Relaxed structures from a DFT study of an O vacancy holding one H in amorphous In-Hf-Zn oxide (In:Hf:Zn = 3:1:2)

They can include metastable forms and reference structures, such as a clean host or a free molecule. Learned potentials proposed many of the starting structures, and made any amorphous part.

A periodic cell (HHf10In30O84Zn20, charge +1), relaxed in r2SCAN:
145
Lattice="12.2114 0 0 0 12.2114 0 0 0 12.2114" pbc="T T T"
O 1.285 8.751 0.024
O 3.792 10.585 0.132
O 0.771 11.891 0.114
O 4.017 1.445 0.367
O 8.876 5.188 0.361
In 9.195 7.691 0.729
Zn 7.116 10.035 0.69
Zn 4.99 11.938 0.673
O 7.451 2.673 0.834
H 4.156 7.213 0.837
Zn 7.947 0.716 0.947
In 1.908 1.323 0.883
O 9.088 9.82 0.92
Zn 10.745 1.822 1.022
O 1.957 6.307 1.026
In 5.962 6.736 0.99
In 0.116 7.181 0.986
O 11.586 5.096 1.062
In 1.94 10.43 1.118
Hf 5.436 2.654 1.322
O 2.373 3.42 1.396
O 6.224 4.765 1.695
Zn 0.503 3.907 1.924
O 6.034 0.771 1.99
O 0.183 1.888 2.082
In 8.49 4.214 2.217
O 7.693 7.317 2.15
O 10.909 8.065 2.172
O 2.264 12.012 2.5
O 6.272 9.969 2.581
O 8.626 11.975 2.562
O 9.871 2.674 2.692
In 3.014 6.921 2.663
Zn 9.771 10.296 2.728
O 2.488 8.999 2.755
Zn 4.425 9.552 3.071
O 4.91 2.852 3.293
O 3.838 5.255 3.397
O 5.119 7.652 3.455
O 9.847 5.403 3.644
In 6.873 11.696 3.642
In 2.831 3.464 3.666
Zn 5.668 4.839 3.715
O 11.038 11.407 3.719
In 0.554 0.484 3.754
Zn 9.692 0.91 3.821
Hf 7.081 8.352 3.815
O 0.814 4.482 3.867
O 7.41 3.974 4.116
In 10.591 7.41 4.086
O 9.07 8.931 4.137
In 11.137 3.613 4.247
Zn 3.401 0.004 4.537
O 2.211 1.635 4.479
O 5.339 0.224 4.822
In 6.296 2.173 4.75
O 2.33 7.057 4.773
O 3.788 10.134 4.828
O 8.008 0.921 4.937
Hf 1.882 9.178 4.852
O 11.216 1.592 5.014
O 12.06 8.656 5.031
Zn 4.294 6.779 5.149
O 1.271 11.098 5.124
O 6.98 9.847 5.323
In 8.578 5.258 5.354
O 7.419 7.162 5.444
Zn 11.348 10.671 5.489
O 3.14 3.909 5.814
O 5.5 5.397 5.816
In 1.549 5.327 5.982
O 10.164 3.924 6.088
O 9.93 7.058 6.086
In 5.226 10.301 6.395
O 0.547 3.484 6.527
Hf 8.695 8.717 6.514
In 2.224 2.167 6.646
O 4.942 7.995 6.585
O 9.436 10.752 6.593
O 3.362 0.33 6.698
O 6.053 2.571 6.742
O 1.978 8.806 6.843
In 8.202 0.191 6.887
Hf 11.332 2.138 7.143
Zn 4.589 4.064 7.13
In 12.082 8.242 7.237
O 0.698 0.912 7.346
O 0.091 6.119 7.333
O 12.06 10.424 7.34
O 8.126 5.168 7.404
Hf 6.369 6.473 7.355
In 1.816 11.237 7.451
O 6.39 11.665 7.611
O 9.232 1.796 7.714
O 2.752 6.202 7.739
In 4.97 1.063 7.834
In 10.438 5.159 7.77
O 7.517 8.079 8.013
O 10.119 8.759 8.046
O 3.839 10.157 7.982
Hf 3.545 8.071 8.096
In 7.493 3.268 8.263
O 3.615 2.658 8.412
O 5.828 4.735 8.544
In 10.503 10.918 8.653
O 11.244 3.344 8.768
O 5.253 7.197 8.994
O 6.638 1.609 9.293
In 1.325 6.027 9.282
O 11.295 0.592 9.383
O 0.333 7.891 9.354
O 8.688 11.768 9.436
O 1.738 11.002 9.616
O 10.207 5.857 9.658
O 4.581 0.218 9.872
In 10.381 7.943 9.948
O 5.972 9.98 9.871
Hf 6.743 11.863 9.886
In 9.667 1.643 10.144
O 8.591 3.472 10.107
Zn 4.824 5.367 10.107
O 3.105 8.49 10.059
Zn 0.294 2.963 10.181
Hf 6.662 8.134 10.247
In 3.787 10.503 10.2
Zn 0.818 9.452 10.442
Zn 0.674 0.193 10.452
In 3.873 2.143 10.494
O 11.028 9.99 10.52
O 3.038 5.713 10.706
O 0.525 4.86 10.792
O 1.762 1.966 10.898
O 8.532 8.162 10.88
O 6.384 6.116 11.166
Hf 10.635 4.901 11.447
O 5.165 3.532 11.498
In 7.242 4.205 11.488
O 10.942 2.878 11.554
Zn 2.908 7.511 11.721
O 10.844 7.066 11.8
Zn 10.062 10.948 11.852
O 6.823 11.742 11.915
O 9.656 0.593 12.112
Zn 2.162 4.665 12.093
O 6.167 8.561 12.16

A periodic cell (HHf10In30O84Zn20, charge +1), relaxed in HSE06:
145
Lattice="12.2114 0 0 0 12.2114 0 0 0 12.2114" pbc="T T T"
O 1.286 8.776 0.035
O 3.788 10.588 0.109
O 0.804 11.897 0.108
O 4.001 1.462 0.356
O 8.893 5.14 0.368
Zn 4.984 11.961 0.613
In 9.215 7.738 0.743
Zn 7.107 10.026 0.687
O 7.436 2.683 0.835
Zn 7.94 0.726 0.912
In 1.905 1.333 0.88
H 4.194 7.187 0.881
O 9.09 9.846 0.922
Zn 10.742 1.84 1.009
O 1.973 6.35 1.036
In 5.995 6.727 0.968
In 0.132 7.214 0.993
O 11.645 5.125 1.068
In 1.961 10.446 1.116
Hf 5.426 2.667 1.314
O 2.381 3.428 1.405
O 6.231 4.774 1.708
O 6.015 0.782 1.957
Zn 0.525 3.906 1.952
O 0.184 1.89 2.068
O 7.698 7.339 2.131
In 8.471 4.211 2.224
O 10.92 8.053 2.183
O 2.243 12.021 2.493
O 8.605 12.002 2.549
O 6.276 9.975 2.599
O 9.869 2.695 2.684
In 3.039 6.927 2.674
Zn 9.745 10.335 2.742
O 2.5 8.998 2.765
Zn 4.43 9.544 3.106
O 4.919 2.863 3.294
O 3.828 5.256 3.414
O 5.125 7.655 3.485
O 9.842 5.412 3.649
In 6.839 11.74 3.592
In 0.557 0.495 3.747
In 2.839 3.465 3.689
Zn 5.67 4.842 3.718
O 11.029 11.441 3.728
Zn 9.681 0.929 3.82
Hf 7.084 8.354 3.822
O 0.805 4.456 3.897
O 7.423 3.977 4.128
In 10.582 7.423 4.09
O 9.067 8.939 4.13
In 11.113 3.635 4.23
O 2.205 1.64 4.487
Zn 3.393 0.005 4.576
O 5.336 0.249 4.793
In 6.3 2.183 4.752
O 2.322 7.051 4.779
O 7.991 0.912 4.927
Hf 1.883 9.169 4.862
O 3.79 10.134 4.855
O 11.226 1.63 4.991
O 12.061 8.65 5.039
O 1.267 11.092 5.115
Zn 4.286 6.764 5.162
In 8.593 5.264 5.363
O 7.427 7.147 5.442
O 6.98 9.806 5.352
Zn 11.357 10.662 5.482
O 3.12 3.908 5.826
O 5.498 5.386 5.819
In 1.536 5.323 6.006
O 10.192 3.946 6.09
O 9.925 7.066 6.071
In 5.236 10.253 6.409
Hf 8.692 8.703 6.522
O 0.566 3.496 6.599
O 4.941 7.973 6.601
O 9.431 10.736 6.602
O 3.339 0.331 6.713
In 2.211 2.164 6.658
O 6.034 2.558 6.732
In 8.196 0.167 6.864
O 1.972 8.803 6.853
Hf 11.322 2.147 7.108
Zn 4.585 4.045 7.126
In 12.079 8.24 7.247
O 0.672 0.905 7.319
O 0.075 6.122 7.346
O 12.053 10.415 7.342
O 8.131 5.14 7.4
Hf 6.369 6.452 7.357
In 1.795 11.237 7.447
O 6.383 11.655 7.585
O 9.229 1.769 7.667
In 4.962 1.045 7.825
In 10.445 5.131 7.805
O 2.733 6.208 7.752
O 7.525 8.046 8.024
O 3.844 10.145 7.976
Hf 3.544 8.069 8.104
O 10.122 8.744 8.052
In 7.472 3.243 8.242
O 3.615 2.632 8.412
O 5.825 4.726 8.535
In 10.499 10.911 8.651
O 11.199 3.3 8.776
O 5.256 7.187 9.001
O 6.617 1.579 9.245
In 1.33 6.047 9.292
O 11.294 0.558 9.41
O 0.328 7.889 9.364
O 8.687 11.757 9.423
O 1.744 10.996 9.598
O 10.219 5.847 9.682
O 4.58 0.208 9.875
O 5.983 9.968 9.854
Hf 6.747 11.85 9.86
In 10.375 7.934 9.951
In 9.701 1.664 10.121
O 8.539 3.415 10.073
Zn 4.837 5.364 10.115
O 3.11 8.496 10.059
Zn 0.292 2.975 10.176
Hf 6.675 8.125 10.237
In 3.786 10.5 10.184
Zn 0.699 0.196 10.449
Zn 0.803 9.461 10.445
In 3.873 2.132 10.485
O 11.013 9.98 10.511
O 3.046 5.73 10.715
O 0.54 4.863 10.775
O 1.768 1.975 10.888
O 8.539 8.156 10.896
O 6.413 6.094 11.165
O 5.178 3.519 11.481
In 7.265 4.186 11.479
Hf 10.67 4.929 11.491
O 10.941 2.906 11.551
Zn 2.909 7.526 11.723
O 10.848 7.089 11.82
Zn 10.042 10.967 11.823
O 6.822 11.733 11.896
O 9.653 0.617 12.088
Zn 2.164 4.695 12.108
O 6.167 8.55 12.144

A periodic cell (Hf10In30O85Zn20), relaxed in r2SCAN:
145
Lattice="12.2114 0 0 0 12.2114 0 0 0 12.2114" pbc="T T T"
O 1.305 8.535 0.012
O 3.705 10.453 0.078
O 0.696 11.809 0.096
O 3.996 1.247 0.236
Zn 3.148 4.843 0.3
O 8.719 5.145 0.349
Zn 7.152 10.002 0.705
Zn 4.943 11.773 0.654
O 3.968 6.733 0.84
In 0.094 6.897 0.827
In 9.244 7.719 0.764
Zn 7.933 0.734 0.904
In 1.927 1.264 0.85
O 7.245 2.578 0.863
Zn 10.793 1.917 1
O 11.336 4.912 0.993
In 6.02 6.716 1.023
O 9.127 9.845 0.951
In 1.859 10.328 1.091
Hf 5.199 2.532 1.422
O 1.65 5.723 1.445
O 3.018 3.26 1.549
O 6.22 4.74 1.754
Zn 0.591 4.08 1.869
O 0.314 2.06 2
O 5.762 0.654 2.064
O 11.005 7.931 2.095
In 8.442 4.184 2.204
O 7.735 7.34 2.164
O 2.165 11.969 2.439
O 6.267 9.964 2.59
O 8.529 12.027 2.551
O 9.852 2.64 2.657
In 2.906 6.84 2.664
O 2.467 8.96 2.735
Zn 9.695 10.379 2.758
Zn 4.407 9.478 3.046
O 4.984 2.827 3.451
O 5.159 7.651 3.466
O 3.849 5.289 3.591
O 9.854 5.403 3.632
In 6.788 11.724 3.631
In 0.571 0.515 3.739
In 2.874 3.444 3.741
Zn 5.697 4.805 3.724
O 11.009 11.477 3.696
Zn 9.674 0.925 3.816
Hf 7.075 8.355 3.818
O 0.836 4.412 3.93
In 10.601 7.437 4.03
O 9.085 8.964 4.099
In 11.117 3.63 4.174
O 7.468 3.96 4.153
O 2.24 1.594 4.512
Zn 3.42 12.208 4.642
In 6.379 2.188 4.848
O 2.277 7.072 4.79
Hf 1.863 9.176 4.821
O 3.777 10.15 4.794
O 5.369 0.195 4.978
O 8.032 0.896 4.965
O 11.248 1.635 4.98
O 12.042 8.706 4.988
Zn 4.298 6.718 5.101
O 1.25 11.106 5.112
O 6.994 9.833 5.343
In 8.616 5.277 5.357
O 7.442 7.162 5.441
Zn 11.337 10.693 5.466
O 5.536 5.366 5.846
O 3.133 3.883 5.88
In 1.537 5.315 5.996
O 9.954 7.117 6.05
O 10.211 3.931 6.072
In 5.235 10.329 6.369
O 4.934 7.965 6.531
Hf 8.683 8.734 6.502
O 9.44 10.765 6.569
In 2.208 2.155 6.702
O 0.571 3.495 6.669
O 3.331 0.323 6.751
O 6.076 2.564 6.825
O 1.947 8.824 6.822
In 8.207 0.182 6.93
Hf 11.32 2.159 7.141
Zn 4.604 4.063 7.15
In 12.032 8.233 7.2
O 0.655 0.889 7.32
O 0.066 6.132 7.301
O 12.03 10.405 7.324
O 8.114 5.149 7.384
Hf 6.381 6.473 7.351
In 1.772 11.213 7.438
O 9.194 1.827 7.735
O 6.394 11.668 7.654
In 4.968 1.053 7.849
In 10.463 5.137 7.785
O 2.726 6.194 7.75
O 3.847 10.15 7.937
Hf 3.529 8.066 8.009
O 7.506 8.091 8.002
O 10.079 8.784 8.049
In 7.498 3.293 8.338
O 3.612 2.647 8.433
O 5.823 4.747 8.575
In 10.49 10.889 8.666
O 11.161 3.308 8.806
O 5.232 7.227 8.971
In 1.321 6.052 9.324
O 0.258 7.884 9.322
O 11.268 0.542 9.363
O 6.619 1.638 9.4
O 8.658 11.773 9.405
O 9.929 5.885 9.582
O 1.704 10.979 9.604
O 4.565 0.199 9.837
In 10.313 7.925 9.928
O 5.942 9.978 9.906
Hf 6.725 11.866 9.915
Zn 4.756 5.471 10.043
O 3.031 8.494 9.954
In 9.67 1.632 10.129
In 3.759 10.496 10.14
O 8.56 3.488 10.227
Zn 0.313 3.088 10.265
Hf 6.638 8.129 10.286
Zn 0.64 0.184 10.437
Zn 0.805 9.39 10.434
In 3.817 2.126 10.487
O 11.026 9.958 10.542
O 0.228 4.99 10.653
O 2.969 5.669 10.718
O 1.704 1.931 10.907
O 8.495 8.245 10.917
O 6.336 6.11 11.15
Hf 10.421 4.828 11.329
O 10.915 2.826 11.488
O 4.94 3.594 11.609
In 7.067 4.141 11.561
Zn 3.045 7.602 11.627
O 10.738 6.981 11.739
Zn 10.162 10.974 11.899
O 6.808 11.714 11.95
O 9.669 0.596 12.136
O 6.125 8.553 12.197

A periodic cell (HHf10In30O84Zn20, net moment 1 μB), relaxed in r2SCAN:
145
Lattice="12.2114 0 0 0 12.2114 0 0 0 12.2114" pbc="T T T"
O 3.771 10.611 0.152
O 0.516 11.761 0.167
O 3.96 1.458 0.381
O 8.985 5.133 0.433
Zn 5.029 12.028 0.531
Zn 7.495 10.043 0.572
O 7.49 2.594 0.806
In 9.309 7.666 0.831
Zn 7.988 0.659 0.946
In 1.82 1.281 0.892
O 9.387 9.839 0.92
O 2.212 6.476 0.97
In 5.992 6.619 1.003
Zn 10.673 1.877 1.087
O 11.811 5.239 1.17
In 0.302 7.359 1.232
Zn 4.88 9.339 1.222
In 1.831 10.344 1.242
Hf 5.469 2.638 1.324
O 2.291 3.375 1.38
O 6.333 4.646 1.696
O 6.03 0.735 1.95
Zn 0.484 3.859 2.027
O 0.134 1.855 2.122
O 7.739 7.271 2.139
H 3.743 8.849 2.186
In 8.448 4.204 2.298
O 10.873 7.992 2.299
O 6.451 9.835 2.405
O 2.178 11.981 2.48
O 8.577 11.904 2.574
In 3.217 7.078 2.707
O 9.826 2.663 2.763
O 1.522 8.744 2.767
Zn 9.752 10.226 2.825
O 3.777 5.18 3.18
O 4.89 2.8 3.267
In 2.835 3.432 3.648
O 5.361 7.227 3.601
In 6.769 11.585 3.583
O 9.816 5.353 3.726
In 0.464 0.469 3.823
Zn 5.612 5 3.753
Hf 7.044 8.33 3.807
O 10.955 11.4 3.798
Zn 9.608 0.866 3.855
O 0.777 4.453 3.949
O 7.316 4.001 4.187
In 10.576 7.341 4.199
In 11.098 3.599 4.343
O 9.058 8.854 4.255
O 2.184 1.584 4.439
Zn 3.324 12.073 4.357
In 6.219 2.128 4.737
O 5.235 0.141 4.755
O 2.419 7.039 4.79
Hf 1.803 9.134 4.788
O 3.607 10.029 4.759
O 7.907 0.859 4.923
O 11.151 1.576 5.056
O 1.16 11.071 5.149
O 11.956 8.601 5.196
O 6.854 9.877 5.201
Zn 4.301 6.854 5.281
In 8.531 5.224 5.433
O 7.422 7.166 5.572
Zn 11.295 10.596 5.55
O 3.122 3.855 5.797
O 5.43 5.394 5.906
In 1.541 5.285 5.981
O 10.133 3.907 6.182
O 9.911 6.949 6.209
In 5.083 10.369 6.244
In 2.183 2.104 6.6
O 0.526 3.436 6.557
Hf 8.701 8.623 6.59
O 9.379 10.662 6.624
O 3.33 0.296 6.694
O 5.973 2.532 6.729
O 4.984 8.044 6.661
In 8.153 0.12 6.871
O 1.924 8.753 6.871
Hf 11.289 2.103 7.191
Zn 4.526 4.043 7.168
In 12.083 8.193 7.322
O 0.657 0.87 7.352
O 0.096 6.039 7.392
Hf 6.349 6.428 7.417
O 12.016 10.395 7.419
In 1.775 11.187 7.411
O 8.1 5.132 7.49
O 6.313 11.622 7.576
O 9.193 1.74 7.668
O 2.78 6.165 7.713
In 4.907 1.034 7.851
In 10.401 5.145 7.878
O 3.795 10.161 7.947
Hf 3.525 8.074 8.068
O 10.108 8.685 8.131
In 7.443 3.193 8.239
O 7.527 8.026 8.15
O 3.55 2.625 8.449
O 5.799 4.673 8.571
In 10.454 10.886 8.698
O 11.212 3.297 8.825
O 5.235 7.155 9.046
O 6.566 1.551 9.257
In 1.352 5.938 9.257
O 11.258 0.581 9.412
O 0.367 7.814 9.404
O 8.64 11.747 9.356
O 1.739 11.008 9.615
O 10.25 5.845 9.797
Hf 6.731 11.821 9.835
O 4.557 0.204 9.943
O 5.947 9.936 9.869
O 3.132 8.504 10.04
O 8.516 3.37 10.061
In 10.412 7.947 10.071
In 3.769 10.503 10.14
In 9.684 1.659 10.211
Zn 0.264 2.932 10.249
Zn 4.877 5.315 10.169
Hf 6.699 8.103 10.208
Zn 0.824 9.443 10.389
Zn 0.648 0.146 10.451
In 3.833 2.152 10.522
O 11.08 9.992 10.525
O 3.064 5.658 10.68
O 0.6 4.803 10.82
O 1.701 1.842 10.94
O 8.533 8.161 11
O 6.489 6.098 11.165
O 5.193 3.517 11.508
In 7.34 4.177 11.527
O 10.937 2.952 11.645
Hf 10.807 5.006 11.616
Zn 2.809 7.476 11.595
O 11.013 7.144 11.925
O 6.859 11.697 11.876
O 9.719 0.589 12.145
Zn 10.632 11.062 12.085
Zn 2.205 4.729 12.191
O 6.158 8.618 12.184
O 1.304 8.806 12.168

A periodic cell (HHf10In30O84Zn20, net moment 1 μB), relaxed in HSE06:
145
Lattice="12.2114 0 0 0 12.2114 0 0 0 12.2114" pbc="T T T"
O 3.778 10.604 0.149
O 0.558 11.772 0.182
O 3.954 1.46 0.373
O 8.996 5.091 0.435
Zn 5.039 12.036 0.481
Zn 7.485 10.043 0.567
O 7.476 2.609 0.816
In 9.325 7.713 0.84
Zn 7.979 0.672 0.927
In 1.828 1.292 0.9
O 9.387 9.864 0.93
O 2.219 6.495 0.99
In 6.018 6.619 0.992
Zn 10.684 1.89 1.091
O 11.858 5.252 1.172
In 0.315 7.381 1.234
Zn 4.882 9.333 1.219
In 1.848 10.357 1.248
Hf 5.46 2.638 1.325
O 2.316 3.379 1.393
O 6.327 4.655 1.708
O 6.015 0.738 1.925
O 0.145 1.868 2.122
Zn 0.526 3.875 2.053
O 7.747 7.287 2.116
H 3.722 8.823 2.176
In 8.433 4.2 2.297
O 10.886 7.968 2.301
O 6.449 9.841 2.389
O 2.171 11.995 2.487
O 8.543 11.926 2.576
In 3.219 7.072 2.721
O 9.817 2.673 2.759
O 1.518 8.769 2.769
Zn 9.719 10.272 2.84
O 3.757 5.184 3.232
O 4.906 2.81 3.28
O 5.36 7.225 3.591
In 6.742 11.59 3.57
In 2.85 3.425 3.685
Zn 5.616 4.986 3.743
O 9.803 5.36 3.726
In 0.463 0.481 3.822
Hf 7.037 8.332 3.8
O 10.941 11.441 3.801
Zn 9.586 0.876 3.869
O 0.763 4.43 3.989
O 7.335 3.992 4.193
In 10.562 7.354 4.195
O 9.047 8.856 4.239
In 11.067 3.62 4.308
Zn 3.313 12.083 4.353
O 2.171 1.594 4.459
O 5.223 0.163 4.73
In 6.235 2.12 4.743
O 2.41 7.048 4.793
Hf 1.788 9.139 4.791
O 3.585 10.046 4.768
O 7.897 0.835 4.949
O 11.168 1.62 5.036
O 1.132 11.072 5.15
O 11.945 8.594 5.205
O 6.808 9.884 5.152
Zn 4.3 6.836 5.274
In 8.536 5.226 5.434
Zn 11.281 10.592 5.548
O 7.426 7.165 5.568
O 3.102 3.851 5.821
O 5.435 5.386 5.904
In 1.535 5.282 6.008
O 10.17 3.928 6.18
O 9.907 6.937 6.19
In 5.069 10.353 6.231
In 2.167 2.102 6.627
Hf 8.719 8.597 6.597
O 9.385 10.62 6.581
O 3.298 0.306 6.717
O 5.96 2.526 6.721
O 0.552 3.459 6.658
O 4.983 8.03 6.658
In 8.163 0.07 6.894
O 1.918 8.76 6.875
Hf 11.274 2.128 7.144
Zn 4.538 4.023 7.16
O 0.613 0.871 7.349
In 12.094 8.197 7.33
O 0.087 6.05 7.405
Hf 6.35 6.418 7.412
O 12.012 10.388 7.432
In 1.754 11.194 7.41
O 8.106 5.104 7.477
O 6.283 11.612 7.533
O 9.199 1.719 7.632
O 2.763 6.182 7.722
In 4.904 1.02 7.838
In 10.411 5.133 7.893
O 3.792 10.159 7.935
Hf 3.529 8.083 8.064
O 10.122 8.658 8.132
In 7.436 3.17 8.226
O 7.539 7.998 8.153
O 3.563 2.601 8.462
O 5.806 4.668 8.563
In 10.466 10.866 8.712
O 11.162 3.242 8.858
O 5.242 7.152 9.042
O 6.577 1.512 9.208
O 8.594 11.618 9.217
In 1.362 5.971 9.268
O 0.364 7.819 9.412
O 11.233 0.513 9.504
O 1.746 11.005 9.609
O 10.262 5.834 9.804
Hf 6.736 11.794 9.802
O 4.568 0.19 9.947
O 5.939 9.917 9.86
O 3.135 8.508 10.033
O 8.476 3.344 10.054
In 10.408 7.934 10.073
In 3.77 10.498 10.127
In 9.78 1.763 10.216
Zn 0.302 2.964 10.242
Zn 4.883 5.317 10.166
Hf 6.706 8.093 10.205
Zn 0.821 9.446 10.401
Zn 0.676 0.146 10.471
In 3.845 2.133 10.52
O 11.071 9.969 10.536
O 3.07 5.675 10.69
O 0.607 4.823 10.803
O 1.717 1.853 10.94
O 8.54 8.157 11.009
O 6.503 6.082 11.164
O 5.203 3.498 11.5
In 7.345 4.167 11.529
Hf 10.827 5.032 11.645
Zn 2.828 7.49 11.606
O 10.971 2.982 11.659
O 6.879 11.695 11.846
O 11.009 7.155 11.938
O 9.717 0.626 12.13
Zn 10.604 11.088 12.054
Zn 2.211 4.753 12.207
O 6.157 8.605 12.172
O 1.317 8.815 12.18

A periodic cell (HHf10In30O84Zn20, charge -1), relaxed in r2SCAN:
145
Lattice="12.2114 0 0 0 12.2114 0 0 0 12.2114" pbc="T T T"
O 3.8 10.586 0.217
O 0.754 11.876 0.168
O 3.987 1.478 0.385
O 8.947 5.13 0.428
H 4.395 6.268 0.516
Zn 7.287 10 0.643
Zn 5.007 12.014 0.62
O 7.481 2.581 0.783
In 9.281 7.682 0.807
In 1.872 1.33 0.923
O 9.211 9.831 0.937
Zn 7.961 0.658 0.977
O 2.056 6.443 0.976
In 6.069 6.594 0.962
Zn 10.711 1.859 1.086
O 11.699 5.245 1.222
Hf 5.476 2.66 1.324
In 0.253 7.419 1.254
In 1.851 10.39 1.263
O 2.309 3.422 1.41
Zn 4.649 9.167 1.373
O 6.366 4.633 1.72
O 6.013 0.772 2.01
Zn 0.492 3.918 2.028
O 0.148 1.893 2.137
O 7.733 7.3 2.113
In 8.454 4.196 2.298
O 10.817 8.063 2.306
In 3.3 7.254 2.534
O 6.325 9.828 2.461
O 2.226 12.021 2.546
O 8.547 11.886 2.592
O 9.819 2.652 2.756
O 1.449 8.852 2.77
Zn 9.75 10.22 2.818
O 4.866 2.888 3.266
O 3.709 5.346 3.307
O 5.527 7.102 3.615
In 6.739 11.586 3.609
In 2.821 3.529 3.672
Zn 5.617 5.017 3.7
O 9.793 5.37 3.729
In 0.485 0.492 3.829
Zn 9.604 0.861 3.846
Hf 7.048 8.345 3.817
O 10.948 11.417 3.783
O 0.74 4.484 3.962
O 7.323 3.99 4.194
In 10.57 7.354 4.206
In 11.079 3.607 4.334
O 9.051 8.863 4.273
Zn 3.32 12.097 4.364
O 2.181 1.652 4.457
In 6.198 2.159 4.725
O 5.226 0.18 4.782
Hf 1.811 9.129 4.776
O 3.607 10.046 4.774
O 7.895 0.885 4.904
O 2.338 7.088 4.859
O 11.146 1.586 5.052
Zn 4.245 6.76 5.172
O 11.946 8.616 5.205
O 6.846 9.887 5.233
O 1.147 11.089 5.163
In 8.507 5.238 5.439
Zn 11.312 10.614 5.534
O 7.424 7.187 5.607
O 3.096 3.899 5.827
O 5.43 5.376 5.92
In 1.51 5.334 5.998
O 10.113 3.909 6.18
O 9.903 6.954 6.214
In 5.073 10.335 6.272
In 2.175 2.127 6.605
O 0.509 3.464 6.57
O 4.919 7.992 6.617
Hf 8.684 8.633 6.608
O 3.305 0.294 6.701
O 5.974 2.512 6.734
O 9.342 10.686 6.659
In 8.117 0.143 6.835
O 1.897 8.843 6.921
Hf 11.283 2.12 7.176
Zn 4.52 4.044 7.178
In 12.072 8.22 7.329
O 0.644 0.891 7.353
O 0.059 6.061 7.427
Hf 6.312 6.449 7.408
O 11.976 10.427 7.415
In 1.756 11.184 7.412
O 8.083 5.136 7.497
O 6.325 11.619 7.608
O 9.193 1.708 7.68
O 2.728 6.199 7.734
In 4.892 1.011 7.851
In 10.373 5.149 7.886
O 3.836 10.158 7.985
Hf 3.502 8.083 8.072
O 10.094 8.697 8.134
In 7.411 3.204 8.242
O 7.497 8.053 8.155
O 3.558 2.62 8.434
O 5.777 4.686 8.583
In 10.428 10.918 8.691
O 11.187 3.294 8.829
O 5.213 7.18 9.046
O 6.536 1.564 9.278
In 1.321 5.975 9.288
O 0.334 7.852 9.421
O 11.278 0.571 9.458
O 8.654 11.767 9.502
O 1.732 11.01 9.61
O 10.22 5.841 9.811
O 5.945 9.957 9.916
Hf 6.713 11.839 9.879
O 4.534 0.199 9.953
O 8.518 3.361 10.037
In 10.393 7.937 10.059
O 3.113 8.491 10.066
In 9.687 1.659 10.199
Zn 0.259 2.957 10.238
Zn 4.872 5.355 10.196
Hf 6.677 8.109 10.229
In 3.757 10.489 10.189
Zn 0.798 9.475 10.422
Zn 0.685 0.18 10.485
In 3.848 2.169 10.514
O 11.027 9.999 10.534
O 3.031 5.648 10.655
O 0.558 4.828 10.843
O 1.73 1.935 10.924
O 8.52 8.195 10.986
O 6.569 6.089 11.092
O 5.203 3.534 11.511
In 7.345 4.159 11.499
O 10.92 2.949 11.647
Hf 10.789 5.005 11.642
Zn 2.797 7.475 11.652
O 10.986 7.159 11.93
Zn 10.206 10.989 11.924
O 6.82 11.712 11.925
O 9.692 0.599 12.165
Zn 2.199 4.741 12.181
O 6.065 8.567 12.209
O 1.276 8.844 12.184
